Computed values

Ga₇InP₂As₆ in P1, no. 1, neutral Ga-on-P antisite (Ga_P) (site 2 of 2), 32 atoms per supercell, pure elements as reference / DFT (PBEsol) (remark: doubtful) / formation energy E_f: 1.90 eV
ScLiSi₂O₆ in C2/c, no. 15, (001) surface plane, film 5.0 angstroms in thickness / DFT (r2SCAN) / E_surf: 1.53 J/m2
Hg₃MgSeTe₃ in R3m, no. 160, (112̄0) surface plane, film 6.8 angstroms in thickness / DFT (PBEsol) / E_surf: 0.23 J/m2
PdIrRu in P3m1, no. 156, (112̄0) surface plane, film 6.8 angstroms in thickness / DFT (r2SCAN) / electronic density of states near the Fermi level (within about 0.2 eV): 1.270 states/eV per atom
Pt₅Mo in P6̄2m, no. 189 / DFT (PBEsol) (remark: without LO-TO splitting) / top zone-centre optical mode: 191 cm-1
Pt₄WMo₃ in Fmm2, no. 42 / AM05 (remark: doubtful: it includes the strain energy of another functional's geometry) / enthalpy of mixing ΔH_mix from the Pmma end members MoPt and WPt: -2.754 meV atom⁻¹
GeP in P3̄m1, no. 164, isolated sheet, thickness 1 layer / rev-vdW-DF2 / ionization energy: 5.99 eV
Sc2Co3Al in R-3m, Si substituting for Al, 1 in 4 / HISS / electronic density of states near the Fermi level (within about 0.4 eV): 0.534 states/eV per atom
Nb2VRu6Zn3 in Immm / r2SCAN+SOC / electronic density of states near the Fermi level (within about 0.4 eV): 0.782 states/eV per atom / enthalpy of mixing ΔH_mix from the Fm3̄m end members NbRu₂Zn and VRu₂Zn: 3.516 meV atom⁻¹
Li₉NS₃ in Pm3̄m, no. 221, neutral N-on-S antisite (N_S), periodic cell with 52 atoms / r2SCAN+D4 / total spin magnetic moment of the cell: 1 Bohr magnetons / largest on-site spin moment: 0.689 Bohr magnetons
Ni₃RuTi₄Si₄ in Pm, no. 6, neutral Si vacancy (V_Si) (site 4 of 4), periodic cell with 24 atoms / r2SCAN+SOC / electronic density of states near the Fermi level (within about 0.4 eV): 0.713 states/eV per atom
Mo₃Se₄Te₂ in Cm, no. 8 / r2SCAN+rVV10 / ρ: 7.097 g/cm^3 / mean nearest-neighbor separation: 2.570 Å / a: 13.65 Å / cell length b: 3.386 Å / c lattice constant: 10.36 Å / angle between the a and c axes of the conventional cell: 122.9 degrees
PbCuF4 in C2/m, (010) surface, 11.5 Å film / DFT (r2SCAN) (remark: doubtful) / work function: 7.26 eV
GaIn₃Ti₂Dy in Fmm2, no. 42 / DFT (PBEsol) / ρ: 7.882 g/cm^3 / mean nearest-neighbor separation: 2.833 Å / a: 5.596 Å / cell length b: 9.953 Å / c lattice constant: 10.17 Å / average distance from Ga to its 9 nearest neighbors: 2.878 Å
BiPtSb in P2₁3, no. 198 / TM / electronic density of states near the Fermi level (within about 0.4 eV): 0.280 states/eV per atom
ZnCd₂MgS₄ in R3m, no. 160, (112̄0) surface plane, film 10.0 angstroms in thickness / WC / ionization energy: 6.02 eV
portlandite CaH₂O₂, neutral Ca self-interstitial (Caᵢ), periodic cell with 45 atoms / HSE06+D3(BJ) / computed largest spacing between adjacent energy levels near the Fermi level: 5.012 eV / computed E_gap (HOMO-LUMO): 1.187 eV
ZnCd₅S₄TeSe in Pm, no. 6 / DFT (r2SCAN) / atomic volume: 26.4 Å3/atom
InZnScMg in F4̄3m, no. 216 / DFT (r2SCAN) / electronic density of states near the Fermi level (within about 0.4 eV): 0.378 states/eV per atom
SnPb₆Se₇ in C2/m, no. 12, neutral Pb-on-Se antisite (Pb_Se) (site 1 of 4), periodic cell with 42 atoms / DFT (PBEsol) / computed E_gap (HOMO-LUMO): 0.000 eV
TaLaN₂O in Pbcm, no. 57, (010) surface plane, film 11.2 angstroms in thickness / DFT (r2SCAN) / EA: 3.38 eV
fluorite-type In₂Pt, Pd atom occupying an In lattice site (Pd_In), 1 out of 16 / TM (remark: doubtful) / electronic density of states near the Fermi level (within about 0.4 eV): 0.376 states/eV per atom
Ge₄C in P1̄, no. 2 / HSEsol / electronic density of states near the Fermi level (within about 0.4 eV): 0.034 states/eV per atom
MnBa₂B₂O₆ in C2/m, no. 12 / hybrid DFT (HSE06) (remark: not the ground state) / heat of formation: -2.70 eV per atom
cubic perovskite FeSrO₃, neutral O vacancy (V_O), periodic cell with 35 atoms / hybrid DFT (HSE06) / electronic density of states near the Fermi level (within about 0.4 eV): 0.048 states/eV per atom / spin polarization near E_F: 99.74 % / total spin magnetic moment of the cell: 30 Bohr magnetons / largest on-site spin moment: 3.923 Bohr magnetons
InAlSb2 in R3m / DFT (PBEsol) / heat of formation: -0.08 eV per atom
Al₂MoTi in Imm2, no. 44 / WC (remark: doubtful: it includes the strain energy of another functional's geometry) / heat of formation: -0.26 eV per atom
GaInS₂ in C2/c, no. 15 / PET-OMAD-S (machine-learned potential) / heat of formation: -0.56 eV per atom
V₂MgP₂O₁₀ in C2/m, no. 12, Cr atom occupying a vanadium lattice site (Cr_V), 1 out of 6 / BEEF-vdW (remark: doubtful: it includes the strain energy of another functional's geometry) / substitution energy E_sub: 2.04 eV
In₂Sc₃YN₆ in P3m1, no. 156, neutral Y-on-In antisite (Y_In) (site 1 of 2), 48 atoms per supercell, pure elements as reference / DFT-LDA (remark: doubtful: it includes the strain energy of another functional's geometry) / formation energy E_f: -4.32 eV
Ir₂CaBaO₈ in C2, no. 5 / DFT (PBEsol) / heat of formation: -1.49 eV per atom
La₂NBi, slab cut parallel to the (100) plane, ≈7-Å-thick layer / HISS (remark: doubtful: this k-mesh is coarse for a metal) / work function: 2.89 eV